r²SCAN run on ScFe6Si6 in P6/mmm, no. 191 finished: interband ε_2 at 3 eV = 14, interband ε_2 at 5 eV = 13
r²SCAN run on Mg4Pd5Au in P4/mmm finished: interband ε_2 at 3 eV = 7.7, interband ε_2 at 5 eV = 4.2
r2SCAN+rVV10 run on BaSbF in P2_1/m, no. 11 finished: interband ε_2 at 0.5 eV = 6.1, interband ε_2 at 0.75 eV = 18, interband ε_2 at 1 eV = 18, interband ε_2 at 1.25 eV = 14, interband ε_2 at 1.5 eV = 14, interband ε_2 at 2 eV = 11
r²SCAN run on YAu3 in Pmmn, no. 59 finished: interband ε_2 at 0.5 eV = 71, interband ε_2 at 0.75 eV = 72, interband ε_2 at 1 eV = 43, interband ε_2 at 1.25 eV = 26, interband ε_2 at 1.5 eV = 19, interband ε_2 at 2 eV = 15
r²SCAN run on MgAg6In in P4/mmm, no. 123 finished: interband ε_2 at 0.5 eV = 90, interband ε_2 at 0.75 eV = 37, interband ε_2 at 1 eV = 14, interband ε_2 at 1.25 eV = 6.7, interband ε_2 at 1.5 eV = 4.5, interband ε_2 at 2 eV = 7.4
r2SCAN+U+rVV10 run on K2LiMnCl6 in P-3m1, no. 164 finished: interband ε_2 at 3 eV = 0.14, interband ε_2 at 5 eV = 1.0
r²SCAN run on Ti2CrIr in P4/mmm, no. 123 finished: interband ε_2 at 0.5 eV = 44, interband ε_2 at 0.75 eV = 34, interband ε_2 at 1 eV = 31, interband ε_2 at 1.25 eV = 26, interband ε_2 at 1.5 eV = 24, interband ε_2 at 2 eV = 26
r²SCAN run on Y3CuAu2Cd2In in Amm2, no. 38 finished: interband ε_2 at 0.5 eV = 42, interband ε_2 at 0.75 eV = 35, interband ε_2 at 1 eV = 31, interband ε_2 at 1.25 eV = 27, interband ε_2 at 1.5 eV = 23, interband ε_2 at 2 eV = 18
r²SCAN run on LaCu2GeN in Cmcm, no. 63 finished: interband ε_2 at 3 eV = 9.8, interband ε_2 at 5 eV = 7.3
r²SCAN run on delta-TaNi3 finished: interband ε_2 at 3 eV = 24, interband ε_2 at 5 eV = 11
r²SCAN run on Mg4Ag2In3 in P-1, no. 2 finished: interband ε_2 at 3 eV = 6.5, interband ε_2 at 5 eV = 1.5
r²SCAN run on CaPt3Al5 in Cmcm finished: interband ε_2 at 3 eV = 7.9, interband ε_2 at 5 eV = 6.0
r²SCAN run on Y5Mo2C7 in Cmmm, no. 65 finished: interband ε_2 at 0.5 eV = 22, interband ε_2 at 0.75 eV = 15, interband ε_2 at 1 eV = 19, interband ε_2 at 1.25 eV = 16, interband ε_2 at 1.5 eV = 13, interband ε_2 at 2 eV = 13
r²SCAN run on LuRu2Si2 in I4/mmm, no. 139 finished: interband ε_2 at 3 eV = 10, interband ε_2 at 5 eV = 8.3
r²SCAN run on Zr3Au2Al in P4/mmm finished: interband ε_2 at 0.5 eV = 67, interband ε_2 at 0.75 eV = 39, interband ε_2 at 1 eV = 33, interband ε_2 at 1.25 eV = 29, interband ε_2 at 1.5 eV = 22, interband ε_2 at 2 eV = 17
r²SCAN run on ScFe2 in Fd-3m, no. 227 finished: interband ε_2 at 0.5 eV = 46, interband ε_2 at 0.75 eV = 45, interband ε_2 at 1 eV = 41, interband ε_2 at 1.25 eV = 27, interband ε_2 at 1.5 eV = 26, interband ε_2 at 2 eV = 26